DFT results

1. triclinic Al5InAs6 (P1, No. 1), neutral Al vacancy (VAl) (site 3 of 3), 36-site supercell: r²SCAN+D3(BJ) calculated maximum bandgap in the neighbourhood of the Fermi energy 1.528 eV, calculated HOMO-LUMO gap 0.000 eV
2. monoclinic Al4GaIn3As8 (Pm, No. 6), neutral In on the Al site (InAl) (site 2 of 4), 32-atom cell, chemical potentials of the pure elements: GAM (remark: doubtful: it includes the strain energy of another functional's geometry) formation enthalpy -0.21 eV
3. PtPdS4 (P21/c), neutral S vacancy (next to 2 Pt and 1 S), 24-atom cell: r²SCAN+rVV10 calculated HOMO-LUMO gap 0.033 eV
4. trigonal CrTaN (P31m, No. 157), (10-10) facet, film 8.7 angstroms in thickness: DFT-HSE06 (remark: doubtful: it includes the strain energy of another functional's geometry) surface formation energy 0.99 J/m²
5. orthorhombic Cu5Pd (Cmmm, No. 65), (100) facet, film 7.3 angstroms in thickness: DFT-HSE06 WF 4.50 eV
6. tetragonal CuMgBa (P4/nmm, No. 129), (101) facet, film 7.8 angstroms in thickness: DFT-PBEsol density of electronic states g(E) within roughly 0.2 eV on either side of the Fermi level 0.681 states/eV per atom
7. tetragonal CuPt5 (P4/mmm, No. 123), (110) facet, film 5.8 angstroms in thickness: r²SCAN+SOC (remark: doubtful) density of electronic states g(E) within roughly 0.2 eV on either side of the Fermi level 1.359 states/eV per atom
8. hexagonal CoAuO2 (P63/mmc, No. 194), Co-site Pb (PbCo), doped with 25% lead: mTASK calculated HOMO-LUMO gap 0.000 eV
9. orthorhombic Sn5Nb (Pmma, No. 51), neutral Sn vacancy (VSn) (8-fold site), 24-site supercell: DFT-r2SCAN average nearest-neighbor outward relaxation at the defect site -0.185 angstrom, largest host-atom relaxation distance 0.689 angstrom
10. orthorhombic Hg3ZnS2TeSe (Imm2, No. 44): DFT-r2SCAN density ρ 7.091 g/cm³, nearest-neighbor distance averaged over all atoms 2.530 angstrom, unit-cell parameter a 8.498 angstrom, b-axis lattice constant 8.565 angstrom, lattice constant c 12.07 angstrom, average distance d_avg from Zn to the 4 nearest atoms 2.490 angstrom
11. D022 VPt3 (I4/mmm), Fe substituting for Pt (site 2 of 2), 1 in 24: DFT-r2SCAN substitution energy E_sub 0.48 eV
12. rhombohedral BiKSTe (R3m, No. 160), (11-20) facet, film 4.3 angstroms in thickness: r²SCAN+D3(BJ)+SOC (remark: doubtful: it includes the strain energy of another functional's geometry) surface formation energy 0.28 J/m²
13. hexagonal NaBC (P63/mmc, No. 194), B-site Si (SiB), sublattice concentration 1/18: PET-MAD-S 1.6 (machine-learned potential) substitution energy E_sub 1.19 eV
14. monoclinic ZrBa2Li2S5 (C2/m, No. 12), (010) facet, film 6.0 angstroms in thickness: rVV10 (remark: doubtful: it includes the strain energy of another functional's geometry) surface formation energy 0.90 J/m²
15. orthorhombic AgAuSr (Pnma, No. 62), (110) facet, film 7.9 angstroms in thickness: SG4 (remark: doubtful: it includes the strain energy of another functional's geometry) surface formation energy 0.89 J/m²
16. trigonal VTi9Si6 (P312, No. 149), neutral O interstitial (O_i), 32-site supercell: DFT-r2SCAN density of electronic states g(E) within roughly 0.4 eV on either side of the Fermi level 0.591 states/eV per atom
17. orthorhombic lanthanum diselenide (LaSe2) (Immm, No. 71), (100) facet, film 6.4 angstroms in thickness: DFT-PBEsol surface formation energy 0.80 J/m²
18. 2H-BaNiO3 (P63/mmc), Lu substituting for Ba, 1 in 6: DFT-HSE06 calculated maximum bandgap in the neighbourhood of the Fermi energy 2.760 eV, calculated HOMO-LUMO gap 2.760 eV, total spin magnetic moment of the cell 1 μB, highest spin moment of any atom 0.873 μB
19. La2Pd2O5 (P42/m), (101) surface, 8.5 Å film: DFT-PBEsol calculated VBM–CBM gap 0.71 eV
20. HfZr2TiN4 (P4mm), W substituting for Zr (site 1 of 2), 1 in 8: r²SCAN+D3(BJ)+SOC (remark: doubtful: it includes the strain energy of another functional's geometry) substitution energy E_sub 3.90 eV
21. monoclinic Sn6Pd6Ca (C2/m, No. 12), Sn-site Sb (SbSn) (site 2 of 3), sublattice concentration 1/12: DFT-r2SCAN density of electronic states g(E) within roughly 0.4 eV on either side of the Fermi level 0.391 states/eV per atom
22. stetindite (cerium(IV) silicate), (110) facet, film 4.9 angstroms in thickness: DFT-HSE06 surface formation energy 0.96 J/m²
23. orthorhombic Ga3PAs2 (C2221, No. 20), (110) facet, film 5.3 angstroms in thickness: WC (remark: doubtful: it includes the strain energy of another functional's geometry) surface formation energy 0.89 J/m²
24. LiLuS2 (R-3m), neutral O interstitial, 28-atom cell, from the pure elements: SOGGA11 (remark: doubtful: it includes the strain energy of another functional's geometry) formation enthalpy -0.20 eV
25. monoclinic Pt6Rh2Ru (C2/m, No. 12): DFT-r2SCAN cell volume per atom 14.7 Å^3/atom
26. hexagonal CuTi3Hf3Te2 (P-62m, No. 189): PBEsol+DMFT largest screened d-shell local moment in the paramagnetic phase 0.173 μB, max. instantaneous d moment 1.666 μB, effective mass enhancement 1.142
27. orthorhombic chromium antimony trisulfide (CrSbS3) (Pnma, No. 62): r²SCAN+rVV10 net magnetic moment μ 0.60 μ_B/atom
28. tetragonal CuNiCo (P4mm, No. 99), (110) facet, film 3.5 angstroms in thickness: DFT-PBEsol WF 4.90 eV
29. Ba6Mg5Ag (Cmmm), (100) surface, 9.0 Å film: HISS WF 2.50 eV
30. tetragonal Al4CuAg3La2 (P-4m2, No. 115), neutral Cu on the Ag site (CuAg) (4-fold site), 40-atom cell, chemical potentials of the pure elements: MS-B86bl (remark: doubtful: it includes the strain energy of another functional's geometry) formation enthalpy 0.04 eV
31. triclinic In3Hg2Ag3Te6Se2 (P1, No. 1): DFT-r2SCAN mixing energy relative to Ag3Hg2In3Te8 and Ag3Hg2In3Se8 in the P-4 structure 8.554 meV atom⁻¹
32. tetragonal Ga4AuSr2Ge3 (P-4m2, No. 115), Au-site Ag (AgAu), sublattice concentration 1/4: DFT-r2SCAN density of electronic states g(E) within roughly 0.4 eV on either side of the Fermi level 0.293 states/eV per atom